Calculated properties

DFT-PBEsol gives the (010) face of CuAlSeTe in Cc (12.2 Å film) an ionization energy of 5.2 eV.

DFT (LDA) gives the (11-20) surface of Hg2ZnTe3 in P3m1 (9.0 Å film) an ionization energy of 5.3 eV.

DFT-r2SCAN gives the (010) face of KAuSe (potassium gold selenide) in Cmcm (12.2 Å film) an ionization energy of 4.5 eV.

HSE03 gives a (110) slab of CdO (cadmium oxide) (about 11 Å thick) (remark: doubtful: this k-mesh is coarse for a metal) an ionization energy of 5.3 eV.

PBEsol+D3(BJ) gives a sheet of Li2TeCl6 in P-31m (1 layer) an ionization energy of 7.3 eV.

r²SCAN+rVV10 predicts that the (100) surface of SiSn in C2 (13.2 Å film, hydrogen-capped) has an ionization energy of 4.8 eV.

DFT (LDA) predicts that a sheet of SnGeSSe3 in Cm (1 layer) (remark: doubtful) has an ionization energy of 5.8 eV.

rVV10 predicts that a sheet of SbSe2 in C2/m (2 layers) has an ionization energy of 5.0 eV.

BLYP gives the (001) surface of Ca3TaN3 in Cmcm (12.7 Å film) an ionization energy of 2.1 eV.

WC gives the (110) surface of KTlCl2 in Fm-3m (5.3 Å film) an ionization energy of 5.6 eV.

DFT (LDA) predicts that a sheet of HfSe3 in P21/m (1 layer) has an ionization energy of 5.4 eV.

HISS gives Te_S (next to 1 Sn and 2 Ti) in a sheet of Hf2Ti2SnS10 (hafnium titanium tin sulfide) (1 in 30) an ionization energy of 7.0 eV.